First-principles data

[B2GP-PLYP-D3(BJ)//ωB97X-D3(BJ)] gaseous SiI2, name: diiodosilylene: vertical ionization potential = 8.81 eV, IE_ad = 8.59 eV
[r2SCAN+rVV10] ZrCl4 adsorbed on Si(110)-(1×1)-H with monolayer H termination of the top Si atoms, molecular adsorption, coverage 0.80 nm⁻²: adsorbate net charge from Bader analysis = -0.02 e, vacuum energy level shift on adsorption = 0.12 eV
[CCSD(T)//ωB97X-D3(BJ)] the gas-phase dissociation SiO → Si + O (remark: not checked against measurements): D_0 = 8.12 eV
[DFT-r2SCAN] zinc-blende GeSi [F-43m], Fe on Ge's site, ordered model, charge -1, 1 unpaired electron (remark: rough, as its electronic state depends on the k-points): nearest-neighbor Fe–Si distance (3 Si atoms) = 2.24 angstrom, radial force constant kr between Fe and each of its 3 nearest Si neighbours = 8.2 eV/Å², 4th shortest Fe–Si interatomic distance = 2.27 angstrom, spring constant along the line from iron to the 4th closest silicon atom = 8.3 eV/Å²
[r2SCAN ΔSCF on r2SCAN+rVV10 geometries] pristine ruthenium (0001) substrate, Sn atom (bonded to 3 Ru of the surface) of reacted SnCl4 (split into Sn (on Ru) and 4 × Cl (on Ru)), θ = 0.99 nm⁻² (remark: its lab check passed, but had no case like this; its calibration, in a metal, may not carry over; other products may be lower): binding energy Eb of the tin 3d5/2 level with respect to the Fermi energy after calibration to one experimental line = 484.50 eV
[DFT-r2SCAN] wurtzite AlN with germanium substituted on 18.8% of cation sites and a compensating cation-vacancy concentration of 6.25% of cation sites, relaxed lattice parameters and positions (zero stress), one Al36Ge9N48 SQS, no configurational averaging: static dielectric tensor component ε11 = ε22 at constant strain (3 ∥ c) = 8.23, ε33^S (static) = 10.11
[r2SCAN+rVV10] a-HfO2 with an areal fluorine density of 6.7×10¹⁴ cm⁻², ligand transfer F* + In(CH3)3 → CH3* + InF(CH3)2, which hands CH3 to a top Hf atom (originally bonded to 5 F and 1 O), in-plane supercell area: 1.19 nm2 (remark: one patch of a glass that a learned potential made; the surface is metastable, as it has a lower form): Bader charge of the reacting Hf atom in the activated complex = 2.75 e, Bader charge of the reacting F atom in the activated complex = -0.80 e, Bader charge of the reacting In atom in the activated complex = 1.38 e, Bader charge of the reacting C atom in the activated complex = -0.44 e
[LAK on r2SCAN geometries] amorphous indium-zinc oxide (1:3 In:Zn), Zn atom (bonded to 3 O; to 5 O without the defect; 1.92 Å from the defect) at an O vacancy (charge 0; the missing O was bonded to 1 In and 3 Zn; nearest metals In at 1.7 Å, Zn at 1.8 Å, Zn at 1.9 Å, Zn at 2.3 Å and Zn at 3.4 Å) (remark: such values missed their lab check; a learned potential made the glass): ⁶⁷Zn NQCC (C_Q) = 12.0 MHz
[DFT (LDA)] Pbcn-phase HfO2 with Lu and Ta substituting 12.5% and 12.5% of the cations, respectively, relaxed lattice parameters and positions (zero stress), one Hf24Lu4Ta4O64 SQS, no configurational averaging (remark: not checked against measurements): computed Eg (counting any defect levels) = 4.0 eV
[r2SCAN+rVV10] Mo_1 on Pd(100) (remark: this method missed its lab check on metal adatoms; the adatom is metastable, as it's lower once it enters or rearranges the surface; functionals disagree on its spin; the slab's magnetism may be an artefact): adsorption energy referenced to the isolated gas-phase atom (negative if bound) = -4.578 eV
[r2SCAN-D4//ωB97X-D3(BJ)] ion-pair production in the gas phase (e + TeO2Cl2 → TeOCl2⁺ + O⁻ + e) (remark: not checked against measurements): reaction threshold energy from thermochemistry at 0 K = 10.84 eV
[LAK on r2SCAN geometries] amorphous indium-gallium oxide (3:1 In:Ga), In atom (bonded to 6 O at 2.14 to 2.34 Å), defect-free, melt-quenched sample 1 (remark: such values missed their lab check, which had only other elements; a learned potential made the glass): ¹¹⁵In NMR quadrupolar coupling parameter C_Q = -137 MHz